Within SevenNet-l3i5 (machine-learned potential), CsTlK$_2$S$_2$ (space group Pmn2$_1$) (remark: doubtful: the cell and its end members may not have kept one structure) is found to have a formation energy referenced to the Pnma phases of CsKS and TlKS of -7.511 meV atom⁻¹.